First-principles data

With rev-vdW-DF2, we obtain for ordered Ba₀.₅Sr₀.₅TiO₃ (Fm3̄m) an atomic volume of 13 Å3/atom.
Calculations on Ti5Ni2PdSi8 (Pm) with MACE-MPA-0 (machine-learned potential) yield an atomic volume of 14 Å3/atom.